{"formula": "a-InGaZnO4 model prepared by cooling at 3 K/ps", "case": "In atom (with a share of the trapped electrons; neighbours O at 2.14, 2.22 and 2.29 Å; nearest metal In at 2.98 Å; 1.41 Å from the defect) at an O vacancy (charge 0; the missing O was bonded to 2 In and 1 Ga; nearest metals In at 1.4 Å, In at 2.3 Å, Ga at 2.4 Å, In at 3.1 Å and Zn at 3.2 Å)", "xc": "LAK ΔSCF on r2SCAN geometries", "remark": "not checked against measurements; a learned potential made the glass", "core-level In 3d binding-energy shift (relative to its element's mean in the defect-free film) [eV]": -0.26}